| formula | symmetry | system | functional | result |
|---|---|---|---|---|
| CdZnSiO4 | #10 | - | GGA-PBEsol | E_f -1.86 eV/atom |
| MgAl2O4 spinel | Fd-3m | Co substituting for Mg, 1 in 8 | DD-RSH-CAM | computed largest gap near EF 8.871 eV; computed energy of the lowest unoccupied state relative to the highest occupied state 8.871 eV; net spin magnetization integrated over the cell 3 μ_B; highest spin magnetic moment among all atomic sites 2.726 μ_B |
| (110) RuRh4Al5 surface | #123 | 8.4 Å film | GGA-PBEsol | mean density of states in a window of roughly ±0.2 eV centred on EF 0.545 states/eV per atom |
| Tl4InI5 | - | (010) slab, about 10 Å thick, with Na for the outermost In | HSE | ionization energy 5.30 eV |
| (001) inverse trirutile WV2O6 surface | - | 8.6 Å film | GGA-PBEsol | mean density of states in a window of roughly ±0.2 eV centred on EF 0.562 states/eV per atom; electron spin polarization in an energy window around EF 76.64 %; highest spin magnetic moment among all atomic sites 1.348 μ_B |
| Co5Ni3 | #65 | rhodium atom occupying a cobalt lattice site (RhCo) (site 1 of 3), 1 in 20 | PET-OMat-S (machine-learned potential) | ΔE_sub 0.11 eV |
| Ag2TcBr6 | - | zinc atom occupying a silver lattice site (ZnAg) in a sheet, 1 in 8 | r2SCAN+D3(BJ) | mean density of states in a window of roughly ±0.4 eV centred on EF 0.816 states/eV per atom |
| CrWN2 | #8 | iron atom occupying a chromium lattice site (FeCr), 1 in 8 | GGA-PBEsol | mean density of states in a window of roughly ±0.4 eV centred on EF 0.473 states/eV per atom; net spin magnetization integrated over the cell 0.043 μ_B; highest spin magnetic moment among all atomic sites 2.479 μ_B |